{"compound": "Nb2P", "space_group": "Pnma", "method": "PET-OMat-S (machine-learned potential)", "remark": "without LO-TO splitting", "top optical phonon [cm-1]": 421}
{"compound": "Ni4RhAl5", "space_group": "P4/mmm", "method": "PBEsol", "energy of formation [eV/atom]": -0.76}
{"compound": "germanium ditelluride", "space_group": "P2_1/c", "method": "LDA", "density of states within about 0.4 eV of the Fermi level [states/eV per atom]": 0.292}
{"compound": "MnRu3Ge4", "space_group": "R3", "method": "HSE06", "calculated band gap [eV]": 0.00}
{"compound": "In6O", "space_group": "R-3m", "method": "r2SCAN", "volume [Å³/atom]": 30.6}
{"compound": "Hf7Mo", "space_group": "I4/mmm", "system": "keeping the Ta7Mo lattice", "method": "OFR2", "density of states within about 0.2 eV of the Fermi level [states/eV per atom]": 1.261}
{"compound": "AlAu5P", "space_group": "P4/mmm", "method": "PBEsol", "lowest optical phonon at the zone centre (negative if imaginary) [cm⁻¹]": 38.89}
{"compound": "Hf2Ni2GaBi", "space_group": "P-4m2", "method": "PET-OMat-S+D3(BJ) (machine-learned potential)", "remark": "without LO-TO splitting", "top optical phonon [cm-1]": 236}
{"compound": "ordered In0.5Ga0.5As", "space_group": "P3m1", "system": "keeping the InGaSb2 lattice", "method": "r2SCAN", "remark": "without LO-TO splitting", "top optical phonon [cm-1]": 180}
{"compound": "ScBN2", "space_group": "Aem2", "method": "r²SCAN+rVV10", "volume [Å³/atom]": 9.7}
{"compound": "rock-salt zirconium monosulfide", "method": "MS0", "remark": "doubtful", "density of states within about 0.2 eV of the Fermi level [states/eV per atom]": 0.662}
{"compound": "phosphorus trifluoride", "space_group": "Ama2", "system": "4 GPa", "method": "LDA", "calculated smallest direct gap [eV]": 5.605}